{"formula": "Ga₂O₃", "sg": "C2/m, no. 12", "case": "β-gallia-type structure, axes b < c < a, β = 104°, in compression along [001], other stresses relaxed", "xc": "r2SCAN meta-GGA", "true compressive stress (at 0.8% compressive strain) [GPa]": 1.88, "true compressive stress (at 2% compressive strain) [GPa]": 4.76, "true compressive stress (at 4% compressive strain) [GPa]": 9.62, "true compressive stress (at 6% compressive strain) [GPa]": 14.6, "true compressive stress (at 8% compressive strain) [GPa]": 20.0, "true compressive stress (at 10% compressive strain) [GPa]": 25.3}
{"formula": "gas-phase dissociative electron attachment e⁻ + MnCp(CO)2(NH3) → MnCp(CO)(NH3)⁻ (as loosely held pieces) + CO", "xc": "ωB97M-V//ωB97X-D3(BJ)", "remark": "not checked against measurements; the double hybrid and the other functionals disagree; spin-contaminated", "thermochemical threshold energy at 0 K [eV]": 1.14}